{"compound": "Ta₅Nb₂", "space_group": "R3̄m", "method": "PBEsol", "lowest optical phonon at the zone centre (negative if imaginary) [cm⁻¹]": 79.35, "resistivity from phonons at 300 K (in the basal plane) [μΩ cm]": 16.33, "resistivity from phonons at 300 K (along c) [μΩ cm]": 17.24, "electron-phonon coupling constant λ": 1.006, "electrons' mean free path at 300 K [nm]": 3.151}
{"compound": "NbAu2", "space_group": "I4/mmm", "method": "optB88-vdW", "lowest optical phonon at the zone centre (negative if imaginary) [cm⁻¹]": 125.1}